With r²SCAN+rVV10, we obtain for La1 Sb3 Y2 (space group Immm) a density of states at the Fermi level with spin-orbit coupling of 0.11 per eV per atom.
Calculations on Hf2 Ni9 Ta1 (space group P4/mmm) with r2SCAN meta-GGA yield a shortest Ni–Ni distance of 2.56 angstrom, a dNN(Ta–Ni) of 2.56 angstrom and a dNN(Hf–Ni) of 2.60 angstrom.